Calculations on Sr2Ca3Ir2 [No. 12] with hybrid DFT (HSE06) yield an energy of formation of -0.19 eV/atom.
With MACE-MPA-0 (machine-learned potential), we obtain for ErCu2As2 [No. 164] an energy of formation of -0.62 eV/atom.